Computed values

Crystal, Symmetry, Case, Method, Remark, Result
Ge₄SSe₂Te, P2/m, at 4.5 GPa, r2SCAN, -, lattice constant a 6.759 Å; lattice constant b 3.925 Å; lattice constant c 6.785 Å; density 5.956 g/cm³; mean distance to the nearest neighbour 2.737 Å; shortest distance from S to its first shell of neighbours 2.723 Å
CaF₅V, Immm, -, SevenNet-0 (machine-learned potential), not the ground state, volume 15.6 Å³ per atom